PET-OMAD-S+D3(BJ) (machine-learned potential) predicts that Ga2AlAs3 in Imm2 (biaxially strained by +2% in the (001) plane) has a lowest optical-branch frequency at the BZ center (negative for an imaginary mode) of 70.97 cm^-1.
DFT-PBE predicts that Pb5C3Ge2 in R3m has an average volume per atom of 24.0 Å^3/atom.